Simulation summary

We ran HSE on a gallium dangling bond bonded to three N with Ge substituted for the gallium atom, near the interface of SiO2 on the polar faces of Al0.25Ga0.75N (0.5 Å into the Al0.25Ga0.75N from interface 1, the metal face, (0001), of Al0.25Ga0.75N against SiO2) (remark: one site in one model; includes a wider rearrangement of the stack; this method missed its lab check) and found that its ε(+1/0) − E_VBM, Al0.25Ga0.75N is 2.04 eV.